[transition-state theory on rev-vdW-DF2//r2SCAN+rVV10] a-SiO2 slab with 4.1 surface OH per nm², (cyclopentadienyl)tris(dimethylamido)hafnium adsorbed on a full inhibitor layer of trimethoxy(propyl)silane (bound by Si(nPr)(OMe)3 + H* → SiC5H13O2* + CH4O; 2.8 per nm²), less one molecule per cell,, lateral cell area 1.45 nm², under 10 Pa of gas (remark: not checked against measurements; one patch of a glass that a learned potential made; the adsorbed precursor has a lower state, perhaps behind a barrier; the slab has a lower form; with estimated vibrations): log10 of the equilibrium fractional coverage by the intact molecule at 250 °C, ignoring reactions = -7.9